Computed values

We ran rev-vdW-DF2 on one O atom filling a single Ti vacancy 1.0 Å beneath the Si-terminated (111) facet of TiSi2 (C54) (axes a < b < c, O relaxes off the site) (remark: the clean surface is partly reconstructed) and found that its O z-coordinate relative to the top atoms of the clean slab (positive towards vacuum) is 0.01 Å, its off-site displacement of O is 2.15 Å, its shortest O–Si distance is 1.74 Å, its Bader net atomic charge Q(O) is -1.58 e and its maximum host-atom displacement Δr_max is 0.39 Å.
We ran rev-vdW-DF2 on the O_Si defect 1.9 Å beneath the Co/Si-terminated (110) surface of CoSi2 (O relaxes off the site) (remark: metastable, as the impurity lies lower away from the site) and found that its O z-coordinate relative to the top atoms of the clean slab (positive towards vacuum) is -0.04 Å, its off-site displacement of O is 2.10 Å, its shortest O–Si distance is 1.68 Å, its shortest O–Co distance is 1.87 Å, its Bader net atomic charge Q(O) is -1.29 e and its maximum host-atom displacement Δr_max is 1.15 Å.
We ran rev-vdW-DF2 on substitutional O at a site 3.1 Å below the W(100) surface (O relaxes off the site) and found that its O z-coordinate relative to the top atoms of the clean slab (positive towards vacuum) is -3.14 Å, its off-site displacement of O is 1.26 Å, its shortest O–W distance is 2.07 Å, its Bader net atomic charge Q(O) is -1.17 e and its maximum host-atom displacement Δr_max is 0.61 Å.
When O absorbed interstitially just under the Al-terminated RuAl(100) surface (1.4 O atoms/nm², most stable site up to 2.15 Å deep) is calculated with rev-vdW-DF2, the O z-coordinate relative to the top atoms of the clean slab (positive towards vacuum) is -1.31 Å, the shortest O–Al distance is 1.82 Å, the shortest O–Ru distance is 2.13 Å and the Bader net atomic charge Q(O) is -1.38 e.
We ran rev-vdW-DF2 on the TS for inward diffusion of O at Rh(111) (the most weakly bound atom of an adsorbed layer of 5.3 O atoms/nm² (3 per cell), with the others left on the surface, between its most stable site on the surface and that up to 2.15 Å deep) and found that its O z-coordinate relative to the top atoms of the clean slab (positive towards vacuum) is 0.03 Å, its shortest O–Rh distance is 1.86 Å, its distance from O to its nearest O neighbor in the adlayer is 3.79 Å and its Bader net atomic charge Q(O) is -0.84 e.
We ran rev-vdW-DF2 on O_Ni in the outermost plane of δ-Ni2Si(100) (Ni termination) (axes b < a < c, O relaxes off the site) and found that its O z-coordinate relative to the top atoms of the clean slab (positive towards vacuum) is 0.47 Å, its off-site displacement of O is 2.08 Å, its shortest O–Si distance is 1.68 Å, its shortest O–Ni distance is 1.92 Å, its Bader net atomic charge Q(O) is -1.25 e and its maximum host-atom displacement Δr_max is 0.31 Å.
When one O atom replacing one Al atom 5.7 Å under the Al-terminated (100) face of NiAl (O relaxes off the site) is calculated with rev-vdW-DF2, the O z-coordinate relative to the top atoms of the clean slab (positive towards vacuum) is -5.71 Å, the off-site displacement of O is 1.25 Å, the shortest O–Al distance is 1.79 Å, the shortest O–Ni distance is 2.09 Å, the Bader net atomic charge Q(O) is -1.26 e and the maximum host-atom displacement Δr_max is 0.16 Å.
When the O_Si defect 4.4 Å beneath the Co/Si-terminated (100) surface of CoSi (O relaxes off the site) is calculated with rev-vdW-DF2, the O z-coordinate relative to the top atoms of the clean slab (positive towards vacuum) is -3.85 Å, the off-site displacement of O is 1.15 Å, the shortest O–Si distance is 1.73 Å, the shortest O–Co distance is 1.89 Å, the Bader net atomic charge Q(O) is -1.25 e and the maximum host-atom displacement Δr_max is 0.15 Å.
When substitutional O at a site 3.9 Å below the Pd(100) surface (O relaxes off the site) is calculated with rev-vdW-DF2, the O z-coordinate relative to the top atoms of the clean slab (positive towards vacuum) is -3.23 Å, the off-site displacement of O is 1.13 Å, the shortest O–Pd distance is 1.99 Å, the Bader net atomic charge Q(O) is -0.66 e and the maximum host-atom displacement Δr_max is 0.09 Å.
We ran rev-vdW-DF2 on a single O-for-Ru substitution in the uppermost atomic plane of Ru(0001) (O relaxes off the site) and found that its O z-coordinate relative to the top atoms of the clean slab (positive towards vacuum) is 1.15 Å, its off-site displacement of O is 2.12 Å, its shortest O–Ru distance is 1.90 Å, its Bader net atomic charge Q(O) is -0.79 e and its maximum host-atom displacement Δr_max is 0.10 Å.
We ran rev-vdW-DF2 on one O atom replacing one Si atom 1.4 Å under the Si-terminated (111) face of NiSi2 (O relaxes off the site) (remark: metastable, as the impurity lies lower away from the site) and found that its O z-coordinate relative to the top atoms of the clean slab (positive towards vacuum) is 0.10 Å, its off-site displacement of O is 1.95 Å, its shortest O–Si distance is 1.64 Å, its shortest O–Ni distance is 1.97 Å, its Bader net atomic charge Q(O) is -1.33 e and its maximum host-atom displacement Δr_max is 0.84 Å.
When O in place of one Ta atom 3.3 Å below the Si-terminated TaSi2(10-12) surface (O relaxes off the site) is calculated with rev-vdW-DF2, the O z-coordinate relative to the top atoms of the clean slab (positive towards vacuum) is -2.25 Å, the off-site displacement of O is 1.41 Å, the shortest O–Si distance is 1.78 Å, the Bader net atomic charge Q(O) is -1.68 e and the maximum host-atom displacement Δr_max is 0.35 Å.
When atomic O on the Ni/Si-terminated NiSi(111) surface (axes b < a < c, the most weakly bound atom of an adsorbed layer of 10.4 O atoms/nm² (8 per cell), with the others left on the surface, most stable site) is calculated with rev-vdW-DF2 (remark: the layer reconstructs the surface, and other reconstructions may be lower), the O z-coordinate relative to the top atoms of the clean slab (positive towards vacuum) is 1.04 Å, the shortest O–Si distance is 1.72 Å, the distance from O to its nearest O neighbor in the adlayer is 2.61 Å and the Bader net atomic charge Q(O) is -1.51 e.
We ran rev-vdW-DF2 on the Si-terminated (112) slab of tetragonal WSi2 with O substituted at one Si site 0.5 Å below the surface (O relaxes off the site) and found that its O z-coordinate relative to the top atoms of the clean slab (positive towards vacuum) is 0.37 Å, its off-site displacement of O is 1.67 Å, its shortest O–Si distance is 1.65 Å, its Bader net atomic charge Q(O) is -1.34 e and its maximum host-atom displacement Δr_max is 0.29 Å.
When the saddle point for O migration into the Al-terminated (110) surface of Al3Ta (1.4 O atoms/nm², between its most stable site on the surface and that up to 2.15 Å deep) is calculated with rev-vdW-DF2, the O z-coordinate relative to the top atoms of the clean slab (positive towards vacuum) is -1.03 Å, the shortest O–Al distance is 1.85 Å, the shortest O–Ta distance is 2.07 Å and the Bader net atomic charge Q(O) is -1.73 e.